NbWS2Te2, Cl_S (next to 2 Nb and 1 W) in a sheet, 1 out of 12 by DFT (r2SCAN) (remark: doubtful: the cells may differ in a second way, such as a distortion that only some of them made, so their differences needn't come from the stated change) => N(E) within ~0.4 eV of EF 0.461 states/eV per atom
La2AgAu3Sn4 in P-4m2, neutral Au_La, periodic cell with 30 atoms by DFT (r2SCAN) => N(E) within ~0.4 eV of EF 0.356 states/eV per atom
Ge5Si2C9 in Pm by OFR2 => N(E) within ~0.4 eV of EF 0.145 states/eV per atom
A15 V3Pd in Pm-3n, Hf_Pd, 1 out of 8 by hybrid DFT (HSE06) => N(E) within ~0.4 eV of EF 0.729 states/eV per atom
Hf2CoNiSi2 in R3m, neutral Ni_Si (next to 3 Co and 1 Ni), periodic cell with 24 atoms by HISS => N(E) within ~0.4 eV of EF 0.129 states/eV per atom, spin polarisation in the vicinity of the Fermi level 56.89 %, total magnetic moment per cell 4 Bohr magnetons, highest spin moment of any atom 1.695 Bohr magnetons
Zr3NbC4 in Cmmm, neutral V_Zr (site 1 of 2), periodic cell with 32 atoms by hybrid DFT (HSE06) => N(E) within ~0.4 eV of EF 0.163 states/eV per atom
TaRuPt2 in P4/mmm by DFT-PBEsol => N(E) within ~0.4 eV of EF 0.520 states/eV per atom
La5Pb3S in P6_3/mcm, neutral H_i, periodic cell with 36 atoms by DFT (r2SCAN) => N(E) within ~0.4 eV of EF 0.587 states/eV per atom
Zr6CoSe2 in P31m, neutral H_i, periodic cell with 27 atoms by DFT-PBEsol => N(E) within ~0.4 eV of EF 0.706 states/eV per atom
ordered Mo2As2.5P0.5 in Cm by DFT (r2SCAN) => N(E) within ~0.4 eV of EF 0.261 states/eV per atom, Mo2P3–Mo2As3 mixing energy (P-6m2 endmembers as reference) 19.87 meV atom⁻¹
IrCo4 in I4/mmm, neutral V_Co (next to 12 Co), periodic cell with 25 atoms by DFT-PBEsol => N(E) within ~0.4 eV of EF 1.344 states/eV per atom, spin polarisation in the vicinity of the Fermi level -32.46 %, total magnetic moment per cell 29.91 Bohr magnetons, highest spin moment of any atom 1.777 Bohr magnetons
Ti4MoC4N in R-3m, Bi_Mo, 1 out of 4 by DFT (LDA) => N(E) within ~0.4 eV of EF 0.341 states/eV per atom